Within HISS, an O vacancy near the interface of SiO2 on Si3N4 (d = 0.4 Å from interface 1 into a-SiO2, local coordination 2 × Si) (remark: one site in one model; not converged with the cell's size; the same calculation in HSE06 missed its lab check) is found to have a trap energy E_T − E_V for the +2/0 transition, with respect to the a-Si3N4 valence band of 0.27 eV.